DFT results

| Crystal | Case | Theory | Quadrupole coupling eQVzz/h of ⁶⁹Ga [MHz] | Net spin on the atom (in its Voronoi cell) [electrons] |
|---|---|---|---|---|
| wurtzite GaN | pair made of a Fe atom occupying a Ga lattice site and a vacancy on the Ga sublattice (FeGa–VGa), charge -2, spin 3, about C1 symmetry, nucleus: Ga with 4 N at 1.90 to 1.96 Å, 3.17 Å from the atom with the most spin | r2SCAN on HSE06 geometries | -16.1 | 0.004 |